Task: estimate the r²SCAN result for MgCu$_{2}$SiTeS$_{3}$ in No. 8.
Answer: formation energy -0.7 eV per atom

Q: What does PBE0 give for barium tin oxide (Ba$_{2}$Sn$_{3}$O$_{8}$) in No. 12?
A: The formation energy is -2.1 eV per atom.

Q: What does r²SCAN give for PdAu2Pb2 in C2/c?
A: The formation energy is -0.1 eV per atom.

Task: estimate the r²SCAN result for zinc manganese oxide (Zn$_{3}$Mn$_{9}$O$_{16}$) in No. 115.
Answer: formation energy -2.0 eV per atom

Q: What does r²SCANh give for SnAl$_{2}$Ga$_{3}$La$_{3}$O$_{14}$ in No. 150?
A: The formation energy is -2.9 eV per atom.

Task: estimate the r²SCAN result for gadolinium palladium silicide (Gd$_{3}$Pd$_{4}$Si$_{4}$) in No. 71.
Answer: formation energy -1.0 eV per atom

Task: estimate the r²SCAN result for Ni$_{4}$SiB in No. 62.
Answer: formation energy -0.4 eV per atom

Q: What does HSE give for La2MgGeO6 in P21/c?
A: The formation energy is -2.9 eV per atom.

Task: estimate the r²SCAN result for PbCa$_{2}$Si$_{3}$O$_{9}$ in No. 2.
Answer: formation energy -3.0 eV per atom

Q: What does r²SCAN+rVV10 give for MnAl2O4 spinel in Fd-3m?
A: The formation energy is -3.0 eV per atom.
Experimentally, it has a formation enthalpy of -2100.4 kJ/mol (cubic, 298 K).

Q: What does r²SCAN+rVV10 give for Sc$_{4}$GeTe$_{3}$ in No. 221?
A: The formation energy is -1.2 eV per atom.

Task: estimate the r²SCAN result for intermetallic Nb$_{2}$Cu in No. 129.
Answer: formation energy 0.0 eV per atom

Task: estimate the r²SCAN result for strontium nickel nitride (Sr$_{3}$Ni$_{7}$N$_{4}$) in No. 71.
Answer: formation energy -0.4 eV per atom

Q: What does r²SCAN+rVV10 give for titanium telluride (TiTe$_{3}$) in No. 11?
A: The formation energy is -0.6 eV per atom.

Task: estimate the r²SCAN result for magnesium cadmium telluride (MgCd$_{2}$Te$_{3}$) in No. 44.
Answer: formation energy -0.7 eV per atom

Q: What does r²SCAN give for CrSBr in No. 216?
A: The formation energy is -1.0 eV per atom.